DFT-PBE predicts that NbMo2CN2 (P3m1) has a density of 8.527 g/cm³, a mean distance to the nearest neighbour of 2.185 Å, a lattice constant a of 2.923 Å, a lattice constant c of 8.550 Å and a mean distance from the Mo site to its 6 nearest neighbours of 2.182 Å.

PBE+D3(BJ) gives ordered TlGaSe₁.₅Te₀.₅ (P3m1) a density of 6.575 g/cm³, a mean distance to the nearest neighbour of 2.641 Å, a lattice constant a of 4.030 Å, a lattice constant c of 16.39 Å and a mean distance from the Tl site to its 4 nearest neighbours of 2.703 Å.

DFT-PBE predicts that pyrochlore Cd₂Sb₂O₇ (-2% biaxial strain in the (001) plane) has a density of 6.931 g/cm³, a mean distance to the nearest neighbour of 2.055 Å, a shortest distance from O to its first shell of neighbours of 1.974 Å, a longest distance from O to its first shell of neighbours of 2.244 Å and a strain normal to the (001) plane of 1.608 %.

DFT (r2SCAN) predicts that ordered Ga₀.₆₂₅Sc₀.₃₇₅N (P3m1) has a density of 4.940 g/cm³, a mean distance to the nearest neighbour of 1.975 Å, a lattice constant a of 3.306 Å, a lattice constant c of 21.15 Å and a mean distance from the Sc site to its 4 nearest neighbours of 2.057 Å.